DFT results

With rev-vdW-DF2, we obtain for the CH$_{3}$C(CH$_{2}$)OH/Ru(0001) adsorption system a closest C(ads)–Ru(surf) contact of 2.13 Å, a closest H(ads)–Ru(surf) contact of 1.97 Å, a closest O(ads)–Ru(surf) contact of 2.29 Å, an internal C-H bond length of the adsorbate of 1.15 Å, a maximum C–C bond distance in the adsorbate of 1.50 Å and an internal C-O bond length of the adsorbate of 1.45 Å.